| Crystal | Symmetry | System | Method | Remark | Result |
|---|---|---|---|---|---|
| YbGa2Al2 | I4/mmm | (100) surface, 6.2 Å film | TM | doubtful: the cell isn't fully relaxed | DOS within ~0.2 eV of E_F 0.459 states/eV per atom |
| Mn5Fe2Ni3 | P4/mmm | - | DFT-PBEsol | - | DOS within ~0.2 eV of E_F 0.959 states/eV per atom; spin polarization around the Fermi energy 15.59 %; G_H 78.71 GPa; isotropic Young's modulus in the Voigt–Reuss–Hill (VRH) scheme 207.5 GPa; elastic stiffness constant C11 240.2 GPa; elastic stiffness constant C12 183.7 GPa |
| MgSc6Cu5 | Cmmm | (010) surface, 6.9 Å film | DFT-HSE06 | doubtful | DOS within ~0.2 eV of E_F 0.623 states/eV per atom |
| Ge3LaOs | I4mm | (100) surface, 8.8-Å-thick slab | DFT-r2SCAN | doubtful | DOS within ~0.2 eV of E_F 0.473 states/eV per atom |
| Ag2Cu7 | R-3 | (11-20) surface, 9.1-Å-thick slab | DFT-HSE06 | doubtful | DOS within ~0.2 eV of E_F 0.249 states/eV per atom |
| Cu5Sn | Cmmm | (100) surface, 7.6-Å-thick slab | r2SCAN+SOC | - | DOS within ~0.2 eV of E_F 0.311 states/eV per atom |
| O6Rh2W | P42/mnm | (001) surface, 4.5-Å-thick slab | DFT-r2SCAN | - | DOS within ~0.2 eV of E_F 0.420 states/eV per atom |
| PtV2 | I4/mmm | - | r2SCAN+SOC | - | DOS within ~0.2 eV of E_F 1.151 states/eV per atom; avg. Fermi velocity v_F 2.899 10⁵ m/s |
| Al2Ni3 | Fdd2 | (100) surface, 8.4-Å-thick slab | SOGGA | - | DOS within ~0.2 eV of E_F 0.678 states/eV per atom |
| C3Hf2NTi2 | R-3m | (11-20) surface, 6.3-Å-thick slab | DFT-PBEsol | - | DOS within ~0.2 eV of E_F 0.425 states/eV per atom |
| Ir2PtSc4 | R-3m | (10-11) surface, 7.7-Å-thick slab | DFT-PBEsol | - | DOS within ~0.2 eV of E_F 0.767 states/eV per atom |
| Au2MgMn | P4/mmm | - | mBEEF | - | DOS within ~0.2 eV of E_F 0.336 states/eV per atom; avg. Fermi velocity v_F 9.415 10⁵ m/s; spin polarization around the Fermi energy -24.90 %; max. atomic spin moment m_s 4.184 Bohr magnetons |
| Ca2Zn3 | Immm | (100) surface, 4.4-Å-thick slab | HSEsol | doubtful | DOS within ~0.2 eV of E_F 0.791 states/eV per atom |
| Ca2Ga6Y | - | film, in (10-10) orientation,, t_film ≈ 13 Å, surface ∥ parent {11-20}_hex | TASK | - | DOS within ~0.2 eV of E_F 0.389 states/eV per atom |
| Au2CTi2 | R-3m | - | DFT-HSE06 | - | DOS within ~0.2 eV of E_F 0.304 states/eV per atom |
| Te6VZr2 | C2/m | - | HSE06+D3(BJ) | - | DOS within ~0.2 eV of E_F 0.217 states/eV per atom; spin polarization around the Fermi energy 11.50 %; max. atomic spin moment m_s 2.047 Bohr magnetons |